DFT results

compound, symmetry, case, theory, remark, result, measured
TaNbN2, C2, -, PET-OMat-S (machine-learned potential), -, V/N 11 A^3/atom, -
W2S3Se, P3m1, "As substituting for Se, 1 in 4", PBE+D3(BJ), "doubtful: the moment doesn't fit the electron count, so bands are partly filled on this k-mesh", total spin moment ms of the cell 0.655 Bohr magnetons; largest on-site spin moment 0.081 Bohr magnetons, -
NbTiSi₂, "Immm, #71", "(010) surface plane, 4.5 Å thick film", SevenNet-l3i5 (machine-learned potential), -, surface energy per unit area 1.2 J/m², -
2H-SiC, P63mc, "(11-20) surface, 6.2 Å film, hydrogen-capped", PBE0@PBE, -, computed band gap 5.1 eV, "bulk SiC (2H, P63mc): band gap = 3.2 eV"
GeSb2Te4, R3m, "sheet, 1 layer", rev-vdW-DF2, doubtful, VBM depth below vacuum 4.8 eV, -
IrTiO₄, "Cmmm, #65", "(100) surface plane, 9.5 Å thick film", PBE, doubtful: it includes the strain energy of another functional's geometry, surface energy per unit area 1.4 J/m², -
IGZO (InGaZnO₄), "R3m, #160", "(112̄0) surface plane, 8.2 Å thick film", vdW-DF-cx, -, VBM depth below vacuum 6.1 eV, -
SnZrTiSiO₈, "P1̄, #2", -, optB88-vdW, doubtful, electron effective mass 1.96 m₀, -
titanium monosilicide (TiSi), "P6₃/mmc, #194", "(101̄0) surface plane, 8.9 Å thick film", PBEsol, -, work function Φ 4.4 eV, -
Al₆Co₅Ru, "P4/mmm, #123", "point defect Ir_Co (site 1 of 3), 1/10 substitution", revPBE, doubtful: it includes the strain energy of another functional's geometry, substitution energy -0.8 eV, -
carbon (C), "R3̄m, #166", "point defect V_C⁰ (site 2 of 2), 36-atom host supercell", rev-vdW-DF2, "doubtful: the moment doesn't fit the electron count, so bands are partly filled on this k-mesh", computed HOMO-LUMO gap 0.000 eV, -
ordered TaAs₀.₅P₀.₅, "Imm2, #44", "(100) surface plane, 8.4 Å thick film", PBE, -, surface energy per unit area 2.4 J/m², -